crystal & space group & case & method & formation energy [eV] \\
\hline
monoclinic ScBiCa$_2$O$_6$ & P2$_1$/c & neutral point defect Va$_{Sc}$, Sc-rich limit & DFT (r2SCAN) & 13.80 \\
monoclinic GeTe$_2$O$_6$ & P2$_1$/c & neutral point defect Va$_{Te}$, Te-rich limit & DFT (r2SCAN) & 6.04 \\